First-principles data

ordered PbS0.5Se0.5, two-dimensional structure
functional: r2SCAN
remark: doubtful
harmonic mean of the directional hole effective masses: 0.186 mₑ

ordered SrTi0.5Hf0.5O3 [No. 87]
functional: PBEsol
remark: doubtful
harmonic mean of the directional hole effective masses: 1.885 mₑ